Computed values

amorphous InGaZnO4 (cooled at 270 K/ps), O atom (bonded to 1 In, 1 Ga and 2 Zn; 3.67 Å from the defect) at an O vacancy (charge 0; the missing O was bonded to 2 In and 1 Ga; nearest metals Ga at 1.6 Å, In at 1.7 Å, In at 2.5 Å, In at 3.5 Å and In at 3.5 Å); DFT (r2SCAN) (remark: such values missed their lab check; a learned potential made the glass); quadrupole coupling C_Q of ¹⁷O: -1.90 MHz; field-gradient asymmetry η: 0.31
amorphous In-Ga-Zn oxide (In:Ga:Zn = 1:1:2), O atom (bonded to 1 Ga and 2 Zn at 1.83 to 1.94 Å), defect-free, quenched sample 4; HSE06 on r2SCAN geometries (remark: such values missed their lab check; a learned potential made the glass); quadrupole coupling C_Q of ¹⁷O: 5.09 MHz
a-Ga₂O₃, O atom (bonded to 3 Ga; 3.72 Å from the defect) at an O vacancy (charge 0; the missing O was bonded to 3 Ga; nearest metals Ga at 1.2 Å, Ga at 1.9 Å, Ga at 2.5 Å, Ga at 3.3 Å and Ga at 3.4 Å); HSE06 on r2SCAN geometries (remark: such values missed their lab check; a learned potential made the glass; includes a lasting rearrangement of the glass); quadrupole coupling C_Q of ¹⁷O: 3.40 MHz
amorphous In-Ga-Zn oxide (In:Ga:Zn = 1:3:2), O atom (bonded to 2 In and 1 Zn; 3.56 Å from the defect) at an O vacancy holding two H (charge 0; as two H on metals; the missing O was bonded to 2 In and 1 Ga; nearest metals In at 1.8 Å, Ga at 1.8 Å, In at 2.3 Å, Ga at 3.1 Å and Ga at 3.2 Å); HSE06 on r2SCAN geometries (remark: such values missed their lab check; a learned potential made the glass); quadrupole coupling C_Q of ¹⁷O: 6.41 MHz
amorphous indium gallium zinc oxide with an atomic ratio of In:Ga:Zn = 3:1:2, O atom (bonded to 2 In, 1 Ga and 1 Zn at 1.88 to 2.16 Å), melt-quench model no. 2, without defects; r2SCAN with semicore states (remark: such values missed their lab check; a learned potential made the glass); quadrupole coupling C_Q of ¹⁷O: 2.93 MHz
amorphous In-Ga-Zn oxide (In:Ga:Zn = 5:1:3), O atom (bonded to 3 In at 2.06 to 2.13 Å), defect-free, quenched sample 2; LAK on r2SCAN geometries (remark: such values missed their lab check; a learned potential made the glass); quadrupole coupling C_Q of ¹⁷O: 5.87 MHz
amorphous indium gallium zinc oxide with an atomic ratio of In:Ga:Zn = 2:1:1, O atom (bonded to 2 Ga and 1 Zn at 1.84 to 2.02 Å), melt-quench model no. 4, without defects; HSE06 on r2SCAN geometries (remark: such values missed their lab check; a learned potential made the glass); quadrupole coupling C_Q of ¹⁷O: 5.48 MHz
In-Zn-O in the amorphous phase (In:Zn at. ratio 1:1), O atom (bonded to 2 In and 2 Zn at 2.01 to 2.31 Å), melt-quench model no. 2, without defects; LAK on r2SCAN geometries (remark: such values missed their lab check; a learned potential made the glass); quadrupole coupling C_Q of ¹⁷O: 2.85 MHz
a-In₂O₃, O atom (bonded to 4 In at 2.11 to 2.21 Å) (the higher in coupling of 2 such), melt-quench model no. 2, without defects; DFT (r2SCAN) (remark: such values missed their lab check; a learned potential made the glass); quadrupole coupling C_Q of ¹⁷O: 2.01 MHz; field-gradient asymmetry η: 0.74
In-Zn-O in the amorphous phase (In:Zn at. ratio 1:5), O atom (bonded to 1 In and 4 Zn; to 4 Zn without the defect; 3.43 Å from the defect) at an O vacancy holding one H (charge -1; as H on metal; the missing O was bonded to 4 Zn; nearest metals Zn at 1.8 Å, Zn at 1.9 Å, Zn at 2.4 Å, Zn at 2.6 Å and Zn at 3.2 Å); DFT (r2SCAN) (remark: such values missed their lab check; a learned potential made the glass; it may ionize in a larger cell; metals trap two of the electrons, and in HSE06 such forms are almost never as stable as charge +1); quadrupole coupling C_Q of ¹⁷O: 1.33 MHz; field-gradient asymmetry η: 0.37
amorphous indium gallium zinc oxide with an atomic ratio of In:Ga:Zn = 3:2:1, O atom (bonded to 2 In, 1 Ga and 1 Zn; 3.90 Å from the defect) at an O vacancy (charge +2; the missing O was bonded to 3 In and 1 Ga; nearest metals In at 2.1 Å, In at 2.5 Å, In at 2.5 Å, Ga at 2.8 Å and Ga at 3.7 Å); HSE06 on r2SCAN geometries (remark: such values missed their lab check; a learned potential made the glass); quadrupole coupling C_Q of ¹⁷O: -2.79 MHz
amorphous In-Ga-Zn oxide (In:Ga:Zn = 4:1:1), O atom (bonded to 3 In; 3.15 Å from the defect) at interstitial H (charge -1; as H on metal; nearest metals In at 1.8 Å, In at 2.0 Å, In at 2.9 Å, In at 3.0 Å and Ga at 3.0 Å); LAK on r2SCAN geometries (remark: such values missed their lab check; a learned potential made the glass; usually not the lowest form at this charge); quadrupole coupling C_Q of ¹⁷O: 4.51 MHz
Ga-Zn-O in the amorphous phase (Ga:Zn at. ratio 5:1), O atom (bonded to 3 Ga at 1.84 to 2.03 Å), melt-quench model no. 1, without defects; DFT (r2SCAN) (remark: such values missed their lab check; a learned potential made the glass); quadrupole coupling C_Q of ¹⁷O: 5.33 MHz; field-gradient asymmetry η: 0.12
amorphous indium gallium zinc oxide with an atomic ratio of In:Ga:Zn = 1:2:1, O atom (bonded to 3 Ga; 2.90 Å from the defect) at an O vacancy (charge +2; the missing O was bonded to 2 Ga and 1 Zn; nearest metals Zn at 2.1 Å, Ga at 2.7 Å, Ga at 2.9 Å, Ga at 3.3 Å and Ga at 3.3 Å); DFT (r2SCAN) (remark: such values missed their lab check; a learned potential made the glass; includes a lasting rearrangement of the glass); quadrupole coupling C_Q of ¹⁷O: 4.50 MHz; field-gradient asymmetry η: 0.71
amorphous indium gallium zinc oxide with an atomic ratio of In:Ga:Zn = 4:2:3, O atom (of a hydroxyl; neighbours In at 2.08 Å (which has 5 O), In at 2.10 Å (6 O); H at 1.013 Å; 1.01 Å from the defect) at interstitial H (charge -1; as a hydroxyl; nearest metals In at 2.6 Å, In at 2.7 Å, In at 2.8 Å, In at 2.8 Å and Zn at 3.1 Å); DFT (r2SCAN) (remark: such values missed their lab check; a learned potential made the glass; it may ionize in a larger cell; metals trap two of the electrons, and in HSE06 such forms are almost never as stable as charge +1; includes a lasting rearrangement of the glass); quadrupole coupling C_Q of ¹⁷O: 5.80 MHz; field-gradient asymmetry η: 0.42
In-Zn-O in the amorphous phase (In:Zn at. ratio 5:1), O atom (bonded to 4 In at 2.16 to 2.34 Å), melt-quench model no. 1, without defects; r2SCAN with semicore states (remark: such values missed their lab check; a learned potential made the glass); quadrupole coupling C_Q of ¹⁷O: 1.02 MHz
In-Zn-O in the amorphous phase (In:Zn at. ratio 1:3), O atom (bonded to 4 Zn; 3.96 Å from the defect) at an O vacancy (charge 0; the missing O was bonded to 1 In and 3 Zn; nearest metals Zn at 1.6 Å, Zn at 1.8 Å, In at 1.9 Å, Zn at 3.1 Å and Zn at 3.2 Å); HSE06 on r2SCAN geometries (remark: such values missed their lab check; a learned potential made the glass; it may ionize in a larger cell); quadrupole coupling C_Q of ¹⁷O: 2.14 MHz
amorphous indium gallium zinc oxide with an atomic ratio of In:Ga:Zn = 2:1:3, O atom (bonded to 2 In, 1 Ga and 1 Zn; 3.91 Å from the defect) at an O vacancy holding one H (charge -1; as H on metal; the missing O was bonded to 1 In, 1 Ga and 2 Zn; nearest metals In at 1.9 Å, Ga at 1.9 Å, Zn at 2.4 Å, Zn at 2.4 Å and Zn at 3.4 Å); HSE06 on r2SCAN geometries (remark: such values missed their lab check; a learned potential made the glass; it may ionize in a larger cell; metals trap two of the electrons, and in HSE06 such forms are almost never as stable as charge +1); quadrupole coupling C_Q of ¹⁷O: 1.56 MHz
amorphous indium gallium zinc oxide with an atomic ratio of In:Ga:Zn = 2:1:2, O atom (bonded to 2 In and 2 Zn; 2.45 Å from the defect) at an O vacancy holding one H (charge -1; as H on metal; the missing O was bonded to 3 In and 1 Ga; nearest metals Ga at 1.6 Å, In at 2.2 Å, In at 2.4 Å, In at 2.5 Å and Ga at 3.4 Å); HSE06 on r2SCAN geometries (remark: such values missed their lab check; a learned potential made the glass; the structure isn't a minimum in HSE06; it may ionize in a larger cell; metals trap two of the electrons, and in HSE06 such forms are almost never as stable as charge +1); quadrupole coupling C_Q of ¹⁷O: 2.36 MHz
amorphous In-Ga-Zn oxide (In:Ga:Zn = 1:4:1), O atom (bonded to 2 In and 1 Ga; 3.07 Å from the defect) at interstitial H (charge +1; as a hydroxyl; nearest metals In at 2.4 Å, Ga at 2.5 Å, Ga at 2.6 Å, Ga at 2.8 Å and Ga at 3.0 Å); LAK on r2SCAN geometries (remark: such values missed their lab check; a learned potential made the glass); quadrupole coupling C_Q of ¹⁷O: 4.79 MHz
Ga-Zn-O in the amorphous phase (Ga:Zn at. ratio 2:1), O atom (bonded to 2 Ga and 2 Zn; 3.89 Å from the defect) at an O vacancy (charge +2; the missing O was bonded to 2 Ga and 2 Zn; nearest metals Ga at 1.8 Å, Zn at 2.3 Å, Zn at 2.6 Å, Ga at 2.6 Å and Zn at 3.0 Å); DFT (r2SCAN) (remark: such values missed their lab check; a learned potential made the glass; includes a lasting rearrangement of the glass; the sign means little, as η is near 1); quadrupole coupling C_Q of ¹⁷O: -2.45 MHz; field-gradient asymmetry η: 0.98
amorphous indium gallium zinc oxide with an atomic ratio of In:Ga:Zn = 2:2:1, O atom (neighbours Ga at 1.80 Å (which has 4 O), Zn at 1.96 Å (4 O), In at 2.16 Å (6 O); H at 2.27 Å; 2.28 Å from the defect) at interstitial H (charge -1; as H on metal; nearest metals In at 1.8 Å, In at 2.0 Å, Ga at 2.8 Å, In at 3.1 Å and Zn at 3.2 Å); DFT (r2SCAN) (remark: such values missed their lab check; a learned potential made the glass; usually not the lowest form at this charge); quadrupole coupling C_Q of ¹⁷O: 5.89 MHz; field-gradient asymmetry η: 0.40
amorphous indium gallium zinc oxide with an atomic ratio of In:Ga:Zn = 5:1:6, O atom (bonded to 2 In, 1 Ga and 1 Zn at 1.89 to 2.28 Å), melt-quench model no. 3, without defects; DFT (r2SCAN) (remark: such values missed their lab check; a learned potential made the glass); quadrupole coupling C_Q of ¹⁷O: 3.09 MHz; field-gradient asymmetry η: 0.48
amorphous indium gallium zinc oxide with an atomic ratio of In:Ga:Zn = 1:3:6, O atom (bonded to 1 Ga and 2 Zn at 1.84 to 1.98 Å), melt-quench model no. 3, without defects; LAK on r2SCAN geometries (remark: such values missed their lab check; a learned potential made the glass); quadrupole coupling C_Q of ¹⁷O: 3.83 MHz